Computed values

Sr6CaSn(BO3)6 (R-3), neutral O vacancy by r2SCAN meta-GGA => change in net magnetic moment per vacancy 0.00 μB
GeN2Ti3 (P6_3/mmc, No. 194), neutral germanium vacancy by r2SCAN meta-GGA => change in net magnetic moment per vacancy 0.00 μB
TlPt2Se3 (P-3m1), neutral Se vacancy by r2SCAN+rVV10 => change in net magnetic moment per vacancy 0.00 μB
BaGa2Se4 (Cccm), neutral Ga vacancy by r2SCAN+rVV10 => change in net magnetic moment per vacancy 1 μB
N8NbZr7 (Fm-3m, No. 225), neutral nitrogen vacancy by r2SCAN meta-GGA => change in net magnetic moment per vacancy 0.00 μB
BaEr2Se4 (Pnma, No. 62), neutral selenium vacancy by r2SCAN+rVV10 (remark: 4f moments left out) => change in net magnetic moment per vacancy 0.86 μB
Ag5Ba6 (Immm, No. 71), neutral barium vacancy by r2SCAN meta-GGA => change in net magnetic moment per vacancy 0.00 μB
O6Sc2Sr3 (I4/mmm, No. 139), neutral oxygen vacancy by r2SCAN meta-GGA => change in net magnetic moment per vacancy 0.00 μB
Ba4Mn3O10 (Cmce, No. 64), neutral manganese vacancy by r2SCAN+U => change in net magnetic moment per vacancy 1 μB
AlPt2Tb (P6_3/mmc, No. 194), neutral platinum vacancy by r2SCAN meta-GGA (remark: 4f moments left out) => change in net magnetic moment per vacancy 0.00 μB
GaN2Ti3 (P6_3/mmc, No. 194), neutral nitrogen vacancy by r2SCAN meta-GGA => change in net magnetic moment per vacancy 0.00 μB
Ge2SeTe (R-3m, No. 166), neutral tellurium vacancy by r2SCAN meta-GGA => change in net magnetic moment per vacancy 0.00 μB